Computed values

## AuNbZr$_2$ [P4/mmm, tetragonal]
hybrid DFT (HSE06) results
lowest optical phonon at the zone centre (negative if imaginary): 99.62 cm⁻¹

## Pt2ZrTiS4Se4 [C2/m]
SevenNet-0+D3(BJ) (machine-learned potential) results
lowest optical phonon at the zone centre (negative if imaginary): -29.20 cm⁻¹

## Pt$_5$ScSi [P4/mmm, tetragonal]
PET-MAD-S 1.6 (machine-learned potential) results
lowest optical phonon at the zone centre (negative if imaginary): 64.67 cm⁻¹

## dipotassium ditelluride (KTe) [Pbam, orthorhombic], (001) biaxial strain, ε = -0.8%
DFT (PBEsol) results
lowest optical phonon at the zone centre (negative if imaginary): 14.42 cm⁻¹

## AlZnAu$_2$In [P3m1, trigonal]
SevenNet-0 (machine-learned potential) results
lowest optical phonon at the zone centre (negative if imaginary): 32.65 cm⁻¹

## Li$_2$Ni$_3$Ba [P6/mmm, hexagonal]
DFT (PBEsol) results
lowest optical phonon at the zone centre (negative if imaginary): 33.08 cm⁻¹
resistivity from phonons at 300 K (in the basal plane): 25.29 μΩ cm
resistivity from phonons at 300 K (along c): 41.75 μΩ cm
electron-phonon coupling constant λ: 0.259
electrons' mean free path at 300 K: 7.588 nm

## Au2ZnSiS4 [Pmn21]
PET-OMAD-S+D3(BJ) (machine-learned potential) results
lowest optical phonon at the zone centre (negative if imaginary): 28.00 cm⁻¹

## TlY$_2$CsSe$_4$ [P-6m2, hexagonal], +1% strain applied along the [0001] axis
DFT (PBEsol) results
lowest optical phonon at the zone centre (negative if imaginary): 36.15 cm⁻¹
mean electronic relative permittivity: 6.978
long-wavelength refractive index (mean over directions): 2.642
birefringence (extraordinary less ordinary index): -0.081